Calculated properties

* GeO in P4/nmm: rev-vdW-DF2 conduction-band effective mass 0.34 m_e